monoclinic C4H10 [#14], at 3 GPa by GLLB-SC => calculated E_gap 11.37 eV
NbTiMoS6 [P3m1], -2% biaxial strain in the (0001) plane by HSE06+D3(BJ) => calculated E_gap 0.00 eV
rhombohedral Li5Ge [#155] by HSE06 => calculated E_gap 0.00 eV
rhombohedral magnesium zirconate [#167] by HSE12s => calculated E_gap 6.12 eV